Br₅Ca₂Cs [Immm]
functional: r2SCAN+rVV10
formation energy: -2.2 eV per atom

BrCl₂K₇O₂ [I4/mmm]
functional: r2SCAN+rVV10
formation energy: -1.7 eV per atom

F₃O₂Os [Pc]
functional: r2SCAN+rVV10
formation energy: -1.5 eV per atom

Ge₂PdSc₃Zn₃ [P6̄2m]
functional: DFT (r2SCAN)
formation energy: -0.8 eV per atom

La8CuGa2 [C2/m]
functional: DFT (r2SCAN)
formation energy: -0.3 eV per atom

Br₂Cl₂OTaTl [C2]
functional: r2SCAN+rVV10
formation energy: -1.7 eV per atom

KSr3BiO6 [R-3c]
functional: DFT (r2SCAN)
formation energy: -2.3 eV per atom

Ag₄Al₄Sr₃ [I4̄3m]
functional: DFT (r2SCAN)
formation energy: -0.3 eV per atom

YSc3Ga4 [P4/mmm]
functional: DFT (r2SCAN)
formation energy: -0.6 eV per atom

quadruple perovskite Cu₃LaMn₄O₁₂
functional: r2SCAN+U
formation energy: -1.9 eV per atom

IrLa₃Sn [Pnma]
functional: DFT (r2SCAN)
formation energy: -0.9 eV per atom

BaO₈RuV₂ [P3̄]
functional: DFT (r2SCAN)
formation energy: -2.4 eV per atom

C₂GaMn₂Ti [P6₃/mmc]
functional: DFT (r2SCAN)
formation energy: -0.4 eV per atom

La₈Ni₂Ru [C2/m]
functional: DFT (r2SCAN)
formation energy: -0.1 eV per atom

Rh₈SbTe₂ [Immm]
functional: DFT (r2SCAN)
formation energy: -0.2 eV per atom

K2CaHgCl6 [R3]
functional: r2SCAN+rVV10
formation energy: -2.0 eV per atom

KPbCu2Br6 [P1]
functional: r2SCAN+rVV10
formation energy: -0.9 eV per atom

CdF₈Rb₅ [I4̄]
functional: DFT (r2SCAN)
formation energy: -2.6 eV per atom

BiNSc₄Sn [Cmcm]
functional: DFT (r2SCAN)
formation energy: -1.1 eV per atom

Mn₃Ti [Cm]
functional: DFT (r2SCAN)
formation energy: -0.1 eV per atom

AsSc₂Se [Pmmn]
functional: DFT (r2SCAN)
formation energy: -1.8 eV per atom

GaPt₂Ti [Pmmn]
functional: DFT (r2SCAN)
formation energy: -0.9 eV per atom

N₄OY₅ [Immm]
functional: DFT (r2SCAN)
formation energy: -2.2 eV per atom

Al₃CoSc₃Sn₂ [P6̄2m]
functional: DFT (r2SCAN)
formation energy: -0.6 eV per atom